Calculated properties

Calculations on O1 Zr3 [P6$_{3}$22] with r2SCAN yield a formation energy of -1.5 eV per atom.

With r2SCAN, we obtain for Cu2 Ga1 Mn1 [Fm-3m] (initial space group: Fm-3m) a formation energy of -0.2 eV per atom.

Calculations on HfZrO4 [Cmmm] with SevenNet-0 (machine-learned potential) yield a formation energy of -3.5 eV per atom.

With HSE06, we obtain for C1 In1 Sc2 Sn1 [P4/mmm] (remark: doubtful: it includes the strain energy of another functional's geometry) a formation energy of -0.4 eV per atom.

With LDA, we obtain for VNiAs [Pnma] (remark: doubtful: it includes the strain energy of another functional's geometry) a formation energy of -0.5 eV per atom.

With PET-OMat-S (machine-learned potential), we obtain for Au3 Ba2 Ga1 In4 [P-4m2] a formation energy of -0.5 eV per atom.

Calculations on Mn2 Ni3 Pt2 [Cmmm] with r2SCAN yield a formation energy of -0.1 eV per atom.

Calculations on Mo1 Ni4 V1 [Pmmn] with PBEsol yield a formation energy of -0.2 eV per atom.

Calculations on V3WC4 [P4/mmm] with mBEEF yield a formation energy of -0.3 eV per atom.

With PET-OMAD-S (machine-learned potential), we obtain for Mg1 Sr2 Te3 [P-3m1] a formation energy of -1.4 eV per atom.

With LAK, we obtain for HfIrSn [F-43m] (remark: doubtful: it includes the strain energy of another functional's geometry) a formation energy of -0.8 eV per atom.

Calculations on Co1 Ga1 Ni6 [P4/mmm] with PBEsol yield a formation energy of -0.2 eV per atom.

With SevenNet-0 (machine-learned potential), we obtain for Mn2IrCo2CuAl2 [Fmm2] a formation energy of -0.4 eV per atom.

Calculations on Bi2 Cd1 Ge1 [I-42d] with MACE-MPA-0 (machine-learned potential) yield a formation energy of 0.2 eV per atom.

With r2SCAN+D3(BJ), we obtain for monoclinic C₃H₅AuFN [P2₁/m] a formation energy of -0.2 eV per atom.

With rSCAN, we obtain for NaAlW2O8 [P-3m1] (remark: doubtful: it includes the strain energy of another functional's geometry) a formation energy of -2.5 eV per atom.

Calculations on Mo1 O5 Sr2 [I4mm] with HSE06 yield a formation energy of -2.5 eV per atom.

With vdW-DF, we obtain for Nb3 Pt8 W1 [Immm] (remark: doubtful: it includes the strain energy of another functional's geometry) a formation energy of -0.5 eV per atom.

With PBEsol, we obtain for Ag2 Ge1 La1 Sb1 [P4/nmm] a formation energy of -0.5 eV per atom.

With rVV10, we obtain for F1 I1 Te1 Zr1 [R3m] a formation energy of -1.8 eV per atom.

With SevenNet-l3i5 (machine-learned potential), we obtain for Ge2 Ir2 Np1 [I4/mmm] a formation energy of -0.4 eV per atom.

With LDA, we obtain for C4 Hf1 P1 Ta4 [I4/mmm] (remark: doubtful: it includes the strain energy of another functional's geometry) a formation energy of -0.6 eV per atom.

With HSE06+D3(BJ), we obtain for C$_{10}$H$_{10}$I$_{4}$N$_{2}$Pt [C2/m] a formation energy of -0.2 eV per atom.

With MACE-MPA-0 (machine-learned potential), we obtain for Al5 Ir1 Ti4 [P4/mmm] a formation energy of -0.5 eV per atom.

Calculations on C1 F1 N2 Nd1 [Cmcm] with PBEsol yield a formation energy of -1.7 eV per atom.

Calculations on Fe2 In1 U1 [Fm-3m] with MACE-MPA-0 (machine-learned potential) yield a formation energy of 0.1 eV per atom.

With PBEsol, we obtain for Ga4 Mn1 Ni5 [P4/mmm] a formation energy of -0.3 eV per atom.

Calculations on MgZn2S3 [P-3m1] with MACE-MPA-0 (machine-learned potential) yield a formation energy of -0.8 eV per atom.

With HSE06, we obtain for Ni6Au2Sn4BiSb [P1] (remark: doubtful: it includes the strain energy of another functional's geometry) a formation energy of -0.2 eV per atom.

With LDA, we obtain for Al1 C2 Hf5 [P-6m2] (remark: doubtful: it includes the strain energy of another functional's geometry) a formation energy of -0.6 eV per atom.

With PET-MAD-S 1.6 (machine-learned potential), we obtain for Mo3 S4 Te2 [P-3m1] (remark: doubtful: it includes the strain energy of another functional's geometry) a formation energy of -0.5 eV per atom.

With r2SCAN, we obtain for Hg1 Pb2 S5 Sn2 [Cm] (Cm-type order, 62% pairs of dissimilar atoms) a formation energy of -0.5 eV per atom.